compound; symmetry; method; unit-cell edge length a [Å]; b lattice parameter [Å]; lattice constant c [Å]
Ta3HfSi2; Fmm2; r2SCAN; 5.086; 8.894; 8.771